Computed values

1. La3NbS5 (C2/m, #12): r²SCAN+rVV10 ΔEf -2.15 eV per atom